Calculated properties

When a Co atom (bonded to 5 C and Co) of intact adsorbed dicobalt hexacarbonyl tert-butylacetylene on bare Ge(100), with buckled dimers (p(2×2)) (coverage 0.78 per nm²) is calculated with r2SCAN on r2SCAN+rVV10 geometries (remark: partly dissociated, with a bond stretched by over 18%), the initial-state Bader charge of Co (no core hole) is 0.60 e, the net Bader charge of the core-ionized cobalt atom, core-hole charge included is 0.45 e and the Bader electrons gained by the adsorbate upon core-hole creation (overestimates the charge transfer) is 0.39.
When Co migration by the vacancy mechanism in ScAl (space group Pm-3m) (on Sc's site, paired with a vacancy of Sc) is calculated with r2SCAN, the Bader charge on Co at the saddle point is -1.62 e, the local magnetic moment on Co in the transition state is 1.47 μB, the transition-state relaxation volume is -16.0 Å^3, the minimum Co-Al distance at the transition state is 2.41 Å and the minimum Co-Sc distance at the transition state is 2.89 Å.
When an extra cobalt atom in amorphous SiO₂ with an OH content of one group per six Si atoms (charge +1, mean over cells) is calculated with r2SCAN (remark: the glass is a bond-switching model), the Q_Bader(Co) at the saddle point of the migration path is 0.81 e, the total magnetisation at the diffusion saddle point is 2 μB, the distance between Co and the closest neighboring atom in the activated state of migration is 2.03 Å and the elastic strain energy of the glass network at the migration transition state is 0.71 eV.
We ran r2SCAN on r2SCAN+rVV10 geometries on a surface Co atom (bonded to 9 Co, and to O and C of the adsorbate; level with the adsorbate-free surface's top heavy atom; one of 2 alike) beside the adsorbed product of the step Mo(CO)6 → Mo(CO)5* + CO* on bare (0001)-oriented cobalt surface (coverage 1.19 per nm²) (remark: the product may have lower forms) and found that its initial-state Bader charge of Co (no core hole) is 0.17 e, its net Bader charge of the core-ionized cobalt atom, core-hole charge included is 0.05 e, its ground-state μ_spin(Co) is 1.73 μB and its μ_spin(Co) with the core hole is 0.47 μB.
We ran r2SCAN on r2SCAN+rVV10 geometries on a Co atom (bonded to 3 C and N, and to 2 Ru of the surface) of intact adsorbed Co(CO)3(NO) on bare (0001)-oriented ruthenium surface (coverage 0.99 per nm²) (remark: partly dissociated, with a bond stretched by over 18%) and found that its initial-state Bader charge of Co (no core hole) is 0.59 e, its net Bader charge of the core-ionized cobalt atom, core-hole charge included is 0.43 e and its Bader electrons gained by the adsorbate upon core-hole creation (overestimates the charge transfer) is 0.95.
When interstitially incorporated Co in amorphous Al₃O₃N (charge +1, mean over cells) is calculated with r2SCAN (remark: a learned potential made the glass), the Bader atomic charge of Co at the migration starting point is 0.66 e, the total spin magnetic moment at the initial NEB endpoint is 2 μB, the dNN(Co) in the initial state of migration is 2.00 Å and the strain energy of the glass in the initial state of migration is 0.79 eV.
When a Co atom (in C4CoO4; bonded to 4 C, and to 3 Cu of the surface; one of 2 alike) of reacted Co2(CO)8 (split into 2 × C4CoO4 (on Cu)) on bare Cu(111) (coverage 1.14 per nm²) is calculated with r2SCAN on r2SCAN+rVV10 geometries (remark: other products may be lower), the initial-state Bader charge of Co (no core hole) is 0.47 e, the net Bader charge of the core-ionized cobalt atom, core-hole charge included is 0.36 e and the Bader electrons gained by the adsorbate upon core-hole creation (overestimates the charge transfer) is 0.86.
We ran r2SCAN on Coᵢ diffusion in Mo₃Si (trimolybdenum silicide) (space group Pm3̄n, #223) and found that its net atomic charge of Co from Bader analysis, lowest-energy state is -0.84 e, its magnetic moment of the cobalt atom in the minimum-energy configuration is 0 μB, its ground-state relaxation volume is 16.2 Å^3, its minimum Co-Mo distance in the ground state is 2.17 Å and its minimum Co-Si distance in the ground state is 2.24 Å.